the Hf3Zr2CN4(110) surface (space group I4/mmm, no. 139) (4.5 Å thick layer) was studied in DFT (r2SCAN), where its electron work function equals 2.8 eV.

the WCr(110) surface (space group Pm-3m, no. 221) (4.2 Å thick layer) was studied in DFT (LDA), where its electron work function equals 4.9 eV.

Within DFT (PBEsol), the TaMn2Si(110) surface (space group Fm-3m, no. 225) (6.2 Å thick layer) is found to have an electron work function of 4.6 eV.

the Cu3ZnAl2(001) surface (space group Imma, no. 74) (6.3 Å thick layer) was studied in DFT (PBEsol), where its electron work function equals 4.7 eV.

the L21 VNi2Al(110) surface (4.1 Å thick layer) was studied in hybrid DFT (HSE06), where its electron work function equals 4.8 eV.

the ordered SnAs0.8P0.2(100) surface (space group I4/mmm, no. 139) (8.0 Å thick layer) was studied in DFT (r2SCAN), where its electron work function equals 5.0 eV.

The (001) surface of FeAl (space group Imma) (12.2 Å film) was studied in DFT (PBEsol), where its electron work function equals 4.5 eV.

Within r2SCAN+D4, a sheet of CuO2 (space group R-3m) (2 layers) is found to have an electron work function of 7.9 eV.

The (100) surface of Sc4TiN4 (space group I4/m) (10.4 Å film) was studied in HISS, where its electron work function equals 1.9 eV.

the CuZn2Al(100) surface (space group I4/mmm, no. 139) (5.6 Å thick layer) was studied in rev-vdW-DF2, where its electron work function equals 4.7 eV.

Within DFT (PBEsol), the Fe5Co2(10-11) surface (space group R-3m, no. 166) (10.1 Å thick layer) is found to have an electron work function of 4.3 eV.

Within HSE03, the SrRuIrGa2(100) surface (space group I-4m2, no. 119) (12.7 Å thick layer) is found to have an electron work function of 4.0 eV.

the YRuZn2(100) surface (space group I4/mmm, no. 139) (8.0 Å thick layer) was studied in hybrid DFT (HSE06), where its electron work function equals 3.6 eV.

Within WC, the CaScBi2(10-10) surface (space group R-3m, no. 166) (12.2 Å thick layer) is found to have an electron work function of 2.9 eV.

Within DFT (LDA), a neutral Sn vacancy defect in a sheet of InSnSe3 (supercell of 30 atoms) is found to have an electron work function of 5.9 eV.

the Zr3Ti2Zn(110) surface (space group P4/mmm, no. 123) (8.6 Å thick layer) was studied in EV93, where its electron work function equals 3.5 eV.

Within DFT (PBEsol), the Ru3CoAl4(100) surface (space group I4/mmm, no. 139) (4.2 Å thick layer) is found to have an electron work function of 4.7 eV.

The (10-10) surface of MoCo5 (space group P-62m) (3.8 Å film) was studied in hybrid DFT (HSE06) (remark: doubtful), where its electron work function equals 4.2 eV.

The (110) surface of Nb8Ge (space group Fmmm) (8.3 Å film) was studied in HISS, where its electron work function equals 3.8 eV.

A (001)-oriented film of Ti2Co (roughly 10 Å in thickness, a {100} face of the cubic parent, outermost titanium substituted with zirconium) was studied in hybrid DFT (HSE06), where its electron work function equals 3.8 eV.

the Ru3Ir(100) surface (space group Pmmn, no. 59) (4.3 Å thick layer) was studied in DFT (r2SCAN), where its electron work function equals 5.1 eV.

A (001)-oriented film of YScSb2 (roughly 8 Å in thickness, a {110} face of the cubic parent, outermost antimony substituted with bismuth) was studied in DFT (r2SCAN), where its electron work function equals 4.0 eV.

the FeCoNi2(10-10) surface (space group P-3m1, no. 164) (4.3 Å thick layer) was studied in hybrid DFT (HSE06), where its electron work function equals 4.5 eV.

A (110)-oriented film of La3Zn2Al (≈13 Å thick, Al → Cd substitution at the outermost Al sites) was studied in DFT (PBEsol), where its electron work function equals 3.2 eV.